TASK run on interstitial C near the SiO2 interfaces with the +c and −c polar faces of 4H-SiC (interface model 3), 1.5 Å into the 4H-SiC from interface 1, the Si face, (0001), of 4H-SiC against SiO2, bonded to 2 C + 1 Si at charge +2, bonded to 1 C + 3 Si at charge -2 (remark: one site in one model; shallow levels aren't counted; the defect moves or rebonds away from this site; its depth differs with its charge) finished: stable charge with the Fermi level at the VBM of 4H-SiC = 1 e, stable charge with the Fermi level at the CBM of 4H-SiC = -2 e